Computed values

[SevenNet-l3i5 (machine-learned potential)] Ti2SiC in #123: lowest ω_opt(Γ) (< 0 if imaginary) = -196.2 cm-1
[r2SCAN+SOC] Al5Ir3 in #10: ΔE_f = -0.6 eV/atom